DFT results

We ran r2SCAN on Pt$_7$I$_8$Br$_6$ (Cmce) and found that its enthalpy of formation is -0.2 eV atom⁻¹.

We ran r2SCAN on Pb$_2$InNa (P4/mmm) and found that its crystal density is 8.21 g cm⁻³, its formation energy with respect to competing phases is 21 meV per atom, its energy of cohesion is 2.43 eV atom⁻¹ and its electronic DOS g(E$_F$) is 0.40 per eV per atom.

When BeSnO3 (Cmcm) is calculated with r2SCAN, the crystal density is 5.46 g cm⁻³, the formation energy with respect to competing phases is 166 meV per atom and the energy of cohesion is 5.26 eV atom⁻¹.

When ordered Mg$_{0.75}$Cd$_{0.25}$Sb (P2$_1$) (temperature: 300, bands: hse06, carriers: electrons, doping: 19) is calculated with AMSET without the carriers' screening of phonons (r2SCAN's bands fitted to HSE06's, with spin-orbit coupling), the Seebeck coefficient calculated with AMSET at room temperature and an electron concentration of 10¹⁹ cm⁻³ is -280 μV/K, the n-type PF_max at room temperature calculated with AMSET is 36.3 μW/(cm K²), the AMSET-calculated best-axis power factor (PF) at room temperature, maximized over electron concentration is 46.7 μW/(cm K²), the best-to-worst-axis S²σ ratio at room temperature from AMSET, at the electron concentration that maximizes the best-axis S²σ is 2.0 and the maximum n-type thermoelectric figure of merit at room temperature for an assumed κ$_L$ is 0.62.

We ran r2SCAN+U on NiTe$_2$O$_5$ (P$\bar{1}$) and found that its enthalpy of formation is -1.2 eV atom⁻¹.

When Cd2In6Sn2AsP9 (C2) is calculated with r2SCAN+rVV10, the enthalpy of formation is -0.3 eV atom⁻¹.

We ran a learned potential, on a structure that the potential relaxed and DFT didn't on TbBeB4 (Cmmm) and found that its MLIP-relaxed volume (no DFT relaxation) is 9.41 Å³ per atom, its E$_f$ (MLIP energy and geometry, not DFT-relaxed) is -0.458 eV atom⁻¹ and its ML-potential decomposition energy (negative if stable, structure relaxed by the potential and not by DFT) is 59 meV per atom.

We ran Boltzmann equation in PET-MAD, on a structure that the potential relaxed and DFT didn't on ordered In$_{0.25}$Ga$_{0.75}$As (P$\bar{4}$3m) (temperature: 300) and found that its average phonon thermal conductivity at room temperature from Boltzmann transport with an ML potential is 21.04 W m⁻¹ K⁻¹, its lattice thermal conductivity along the most conductive direction at room temperature from the Boltzmann transport equation with a machine-learned potential is 21.04 W m⁻¹ K⁻¹, its κ$_L$ along the lowest-κ direction at room temperature (MLIP, BTE) is 21.04 W m⁻¹ K⁻¹, its MLIP-based Boltzmann-transport lattice thermal conductivity anisotropy (highest/lowest direction) at room temperature is 1.00, its κ$_L$,avg (300 K, isotopically pure, BTE, MLIP) is 21.23 W m⁻¹ K⁻¹ and its average phonon linewidth as a percentage of frequency at room temperature from a BTE calculation with a machine learning potential (MLP) is 0.65 %.

We ran r2SCAN on Al$_7$Co$_9$ (Pm$\bar{3}$m) and found that its largest atom-resolved magnetic moment is 2.25 μB, its net magnetization is 0.00 T, its absolute spin polarisation at the Fermi level is 0.00 % and its energy by which FM order is favored over the best competing order is -6 meV per magnetic atom.

When the (011) surface of AlTaO4 (P2/c) is calculated with r2SCAN, the surface formation energy is 1.3 J/m^2.

We ran AMSET without the carriers' screening of phonons (r2SCAN's bands fitted to HSE06's, with spin-orbit coupling) on NaHgCdInTe4 (I-4) (temperature: 600, bands: hse06, carriers: holes, doping: 19) and found that its AMSET-predicted Seebeck coefficient α at n$_h$ = 10¹⁹ cm⁻³ and T = 600 K is 400 μV/K, its (S²σ)_max for hole doping (AMSET, T = 600 K) is 7.4 μW/(cm K²), its (S²σ)_max for hole doping along the highest-PF axis (AMSET, T = 600 K) is 7.6 μW/(cm K²), its AMSET p-type PF_best/PF_worst at 600 K and the optimal doping for the best axis is 1.1 and its figure of merit zT at 600 K and optimal hole doping, using an assumed value of κ$_l$ is 0.35.

When Hf2N (R-3m) is calculated with rev-vdW-DF2, the net spin moment is 0.0 μ_B/atom.

We ran r2SCAN on Ir$_2$CaP$_2$ (I4/mmm) and found that its B$_0$ is 165 GPa.

When Ba2LuAlO5 (P2_1/m) is calculated with r2SCAN, the B$_0$ is 93 GPa.

When ordered Hf$_{0.5}$Zr$_{0.5}$Os (Amm2) is calculated with r2SCAN, the mean atomic volume is 18 Å³ per atom.

We ran HSE06 on MgLi$_2$F$_4$ (R$\bar{3}$m) and found that its calculated minimum direct energy gap is 8.26 eV.